Simulation summary

clean, distorted cubic TaN(100) surface, surface Ta atom (bonded to 5 N, and to I of the adsorbate; 0.6 Å below the adsorbate-free surface's top heavy atom; one of 4 alike) beside reacted SiI4 (split into I2Si (on Ta) and 2 × I (on Ta)), surface coverage 0.65 nm⁻²
functional: r²SCAN on r²SCAN+rVV10 geometries
remark: the thin slab distorts; the surface is metastable, as it has a lower form; other products may be lower
ground-state QTAIM charge of Ta: 1.88 e
Bader atomic charge q(Ta) in the core-hole final state, hole charge counted: 1.36 e
max–min spread in initial-state Ta 4f7/2 chemical shifts among like atoms: 0.11 eV

bare (110)-oriented tantalum surface, surface Ta atom (bonded to H and 10 Ta, and to C of the adsorbate; 0.1 Å above the adsorbate-free surface's top heavy atom; one of 2 alike) beside reacted C2H4 (split into C2H2 (on Ta) and 2 × H (on Ta)), surface coverage 0.81 nm⁻²
functional: r²SCAN on r²SCAN+rVV10 geometries
remark: other products may be lower
ground-state QTAIM charge of Ta: 0.45 e
Bader atomic charge q(Ta) in the core-hole final state, hole charge counted: -0.26 e